Calculated properties

optB88-vdW//rev-vdW-DF2 run on O2(ads) → 2 O(ads) on Ir(111) with 7.8 preadsorbed Cl atoms per nm², supercell area of 1.03 nm² (remark: not checked against measurements; the layer rearranges into a higher form than its reference, and a lower one may exist; the search may have missed a lower arrangement of the layer) finished: ΔE_rxn (species adsorbed separately) = -1.15 eV